First-principles data

Crystal	Symmetry	Method	Result
Rh$_{2}$TaIn	Pmmm, no. 47	DFT (r2SCAN)	field gradient Vzz (In) -7.05 ×10²¹ V/m²; field gradient's asymmetry (In) 0.72; quadrupole coupling size (In) 132 MHz; highest NQR line (In) 21.0 MHz
BaCaPt$_{2}$Ga$_{4}$	Amm2, no. 38	DFT (r2SCAN)	field gradient Vzz (Ba) -9.93 ×10²¹ V/m²; field gradient's asymmetry (Ba) 0.81; quadrupole coupling size (Ba) 56.6 MHz; highest NQR line (Ba) 31.2 MHz; field gradient Vzz (Ca) -3.34 ×10²¹ V/m²; field gradient's asymmetry (Ca) 0.89
K$_{2}$BeSi$_{4}$O$_{10}$	P2$_{1}$/c, no. 14	DFT (r2SCAN)	field gradient Vzz (Be) 0.115 ×10²¹ V/m²; field gradient's asymmetry (Be) 0.51; quadrupole coupling size (Be) 0.147 MHz; highest NQR line (Be) 0.076 MHz
Ti8FeZn3	P4/mmm	DFT (r2SCAN)	field gradient Vzz (Fe) -0.31 ×10²¹ V/m²; field gradient's asymmetry (Fe) 0.00
GdRh$_{4}$B$_{4}$	P4$_{2}$/nmc, no. 137	DFT (r2SCAN)	field gradient Vzz (B) -0.41 ×10²¹ V/m²; field gradient's asymmetry (B) 0.49; quadrupole coupling size (B) 0.405 MHz; highest NQR line (B) 0.210 MHz
Ca$_{2}$AgScSe$_{4}$	P2/m, no. 10	DFT (r2SCAN)	field gradient Vzz (Ag) 3.01 ×10²¹ V/m²; field gradient's asymmetry (Ag) 0.19; field gradient Vzz (Sc) -2.02 ×10²¹ V/m²; field gradient's asymmetry (Sc) 0.22; quadrupole coupling size (Sc) 10.8 MHz; highest NQR line (Sc) 2.30 MHz
Ga$_{2}$SeS$_{2}$	Cc, no. 9	DFT (r2SCAN)	field gradient Vzz (Se) -18.0 ×10²¹ V/m²; field gradient's asymmetry (Se) 0.23
Mn$_{4}$Zn$_{2}$CN	P$\bar{3}$m1, no. 164	DFT (r2SCAN)	field gradient Vzz (N) 1.33 ×10²¹ V/m²; field gradient's asymmetry (N) 0.25; quadrupole coupling size (N) 0.657 MHz; highest NQR line (N) 0.533 MHz
BaZnBi$_{2}$	P4/nmm, no. 129	r2SCAN+rVV10	field gradient Vzz (Ba) 0.22 ×10²¹ V/m²; field gradient's asymmetry (Ba) 0.00; quadrupole coupling size (Ba) 1.25 MHz; highest NQR line (Ba) 0.626 MHz; field gradient Vzz (Zn) -1.30 ×10²¹ V/m²; field gradient's asymmetry (Zn) 0.00
LaYbOs$_{2}$Si$_{2}$	P4mm, no. 99	DFT (r2SCAN)	field gradient Vzz (La) -9.06 ×10²¹ V/m²; field gradient's asymmetry (La) 0.00; quadrupole coupling size (La) 45.1 MHz; highest NQR line (La) 9.67 MHz
Ti$_{2}$Mo$_{4}$Ga$_{3}$C$_{3}$	C2/c, no. 15	DFT (r2SCAN)	field gradient Vzz (Ti) -0.75 ×10²¹ V/m²; field gradient's asymmetry (Ti) 0.63; quadrupole coupling size (Ti) 4.46 MHz; highest NQR line (Ti) 0.917 MHz
manganese sulphate	P$\bar{1}$, no. 2	r2SCAN+U	field gradient Vzz (S) -1.28 ×10²¹ V/m²; field gradient's asymmetry (S) 0.80; quadrupole coupling size (S) 2.15 MHz; highest NQR line (S) 1.19 MHz